{"compound": "In2 P1 Sb1", "space_group": "P3m1, trigonal", "method": "PBE+D3", "lowest ω_opt(Γ) (< 0 if imaginary) [cm^-1]": 27.83}
{"compound": "As1 In2 O8 P1", "space_group": "C2, monoclinic", "method": "r2SCAN meta-GGA", "calculated Eg [eV]": 2.78}
{"compound": "CsCu2Cl3", "space_group": "Cmcm", "method": "DFT (PBEsol)", "E_f [eV per atom]": -1.00}
{"compound": "C2 Ge5 Sn3", "space_group": "Imm2, orthorhombic", "method": "DFT (PBE)", "lattice constant a [Å]": 3.905, "unit-cell edge length b [Å]": 3.914, "lattice parameter c [Å]": 28.67, "theoretical density [g/cm^3]": 5.633, "mean distance to the closest neighbouring atom [Å]": 2.348, "minimum first-shell distance around Ge [Å]": 2.191}